Computed values

Within DFT (r2SCAN), Zn2Ge2P2SbAs in P1 (remark: without LO-TO splitting) is found to have a highest phonon wavenumber at q = 0 (without LO–TO splitting) of 364 1/cm.
Within PET-MAD-S 1.6 (machine-learned potential), gallium nitride (ε_[1-100] = +1.2%, uniaxial) is found to have an average κ_L at 300 K of 206.4 W/m·K, a lattice thermal conductivity perpendicular to the c axis at 300 K of 207.6 W/m·K, a lattice thermal conductivity in the c direction at 300 K of 204.0 W/m·K and a κ_l,avg (300 K, no isotope scattering) of 279.6 W/m·K. When GaN (P63mc) is measured, the thermal conductivity is 2 W/(cm K) (single crystal, 1e+18 carriers per cm³, in the basal plane, 298 K, n-type, laser flash) and the thermal conductivity is 2 W/(cm K) (single crystal, 1e+18 carriers per cm³, along c, 298 K, n-type, laser flash). When unstrained GaN (wurtzite, P63mc) is measured, the thermal conductivity is 2.3 W/(cm K) (298 K).